Computed values

- Ba₆RhPd₂Au (R3), Zn on the Rh site (Zn_{Rh}), 1 in 4: r²SCAN lattice parameter a 7.993 Å, length of lattice vector c 21.51 Å, average nearest-neighbor distance at the 7-coordinate dopant site 3.252 Å, relative variation of the volume per atom 1.409 %
- CaAuAs (P-6m2), (11-20) surface, 10.8 Å film: HSE06 E_vac − E_F 3.87 eV
- Ga₂Al₂TeSeS₂ (Pm): HSE06+D3 volumetric mass density 3.816 g cm⁻³, average nearest-neighbor distance 2.415 Å, average distance between Te and its 3 nearest neighbours 2.603 Å, average distance between Se and its 3 nearest neighbours 2.440 Å
- IrGa₂ (P-62m), Sn on the Ga site (Sn_{Ga}) (12-fold site), 1 in 18: HSE06 substitution energy E_sub 1.12 eV
- CaMg3Zn8 (Cm), neutral Zn vacancy (site 3 of 4), 36-atom cell, from the pure elements: r²SCAN defect formation enthalpy ΔH_f 0.72 eV
- Ru2PdNiGe4 (Pm): HSE06 density of states N(E) averaged over approximately E_F ± 0.4 eV 0.211 states/eV per atom
- GdPdSb (P63mc), (10-10) surface, 15.8 Å film: HSE06 density of states N(E) averaged over approximately E_F ± 0.2 eV 0.158 states/eV per atom, spin polarization around the Fermi energy 76.39 %, maximum local spin moment 7.113 Bohr magnetons
- CdHgS₂(100) slab (P-4m2), 6.2 Å film: HSE06 calculated band gap 2.09 eV